DFT results

| Compound | Symmetry | Case | Method | Result |
|---|---|---|---|---|
| W2Si | P-31m | - | GGA-PBEsol | electronic density of states near the Fermi level (within about 0.4 eV) 0.462 states/eV per atom |
| Hf3Ti4CN6 | R3m | Sn substituting for Ti (site 3 of 4), 8.33% Sn | r²SCAN | electronic density of states near the Fermi level (within about 0.4 eV) 0.349 states/eV per atom |
| Pd3Pt2NiGe3 | Pm | Zn substituting for Pt (4-fold site), 1 in 8 | GGA-PBEsol | electronic density of states near the Fermi level (within about 0.4 eV) 0.205 states/eV per atom |
| Rh2AgSe4 | I41/amd | neutral interstitial Rh, 28-atom supercell | SCAN+rVV10 | electronic density of states near the Fermi level (within about 0.4 eV) 0.356 states/eV per atom |
| SrAl12 | I4/mmm | neutral Sr monovacancy, 52-atom supercell | LDA | electronic density of states near the Fermi level (within about 0.4 eV) 0.419 states/eV per atom |
| SrLaAuGe | F-43m | Sb substituting for Ge, 1 in 8 | HSE | electronic density of states near the Fermi level (within about 0.4 eV) 0.378 states/eV per atom |
| CaInGe | P63/mmc | - | r²SCAN | electronic density of states near the Fermi level (within about 0.4 eV) 0.186 states/eV per atom |
| MoAl5 | C2/c | - | rev-vdW-DF2 | electronic density of states near the Fermi level (within about 0.4 eV) 0.268 states/eV per atom |
| CaCoCuGe2 | I-4m2 | neutral Ge-on-Cu antisite, 25-atom cell | r²SCAN | electronic density of states near the Fermi level (within about 0.4 eV) 0.435 states/eV per atom; spin polarization ratio near the Fermi energy -24.76 %; maximum atom-resolved spin moment 1.373 μ_B |
| HfZr2NbZn8 | Cm | - | HSE | electronic density of states near the Fermi level (within about 0.4 eV) 0.709 states/eV per atom |
| SrPdIn2Ga2 | Cmc21 | - | HSE12s | electronic density of states near the Fermi level (within about 0.4 eV) 0.335 states/eV per atom; energy relative to the composition-weighted average of SrPdIn4 and SrPdGa4 in their Cmcm forms 36.92 meV per atom |
| Cr3CoTe8 | C2/m | - | HSE12s | electronic density of states near the Fermi level (within about 0.4 eV) 0.395 states/eV per atom; spin polarization ratio near the Fermi energy -2.61 %; maximum atom-resolved spin moment 3.375 μ_B |
| Pd2AuZn | P4/mmm | - | r2SCAN+SOC | electronic density of states near the Fermi level (within about 0.4 eV) 0.269 states/eV per atom |
| W3Mo | C2/m | neutral W monovacancy (site 2 of 3), 32-atom supercell | LDA | electronic density of states near the Fermi level (within about 0.4 eV) 0.539 states/eV per atom |
| HfZr3Ti4As4 | Amm2 | - | LDA | electronic density of states near the Fermi level (within about 0.4 eV) 0.608 states/eV per atom |
| Ti5GaSi2 | I4/mcm | neutral Ga-on-Ti antisite defect (11-fold site), 32-atom supercell | HSE | electronic density of states near the Fermi level (within about 0.4 eV) 0.716 states/eV per atom |